First-principles data

LAK gives a (100)-oriented surface of β-KBH4 (11.6 Å film) a CBM depth below vacuum of 0.8 eV.
HSE gives a neutral Se vacancy in a sheet of HfSeHBr (36-atom cell) a calculated largest Eg near the Fermi energy of 1.523 eV and a calculated electronic gap between occupied and empty levels of 1.523 eV.
HSE predicts that a (11-20)-oriented surface of rhombohedral IrPt2Sn4 (R-3m) (10.6 Å film) has a calculated bandgap energy of 0.0 eV.
GGA-PBEsol gives a (010)-oriented surface of monoclinic PtAuAg2 (C2/m) (5.6 Å film) a WF of 4.7 eV.